CaIn$_6$Bi$_2$ intermetallic (C2/m) | r2SCAN+rVV10 | quadrupole coupling size (Bi) 365 MHz | highest NQR line (Bi) 59.8 MHz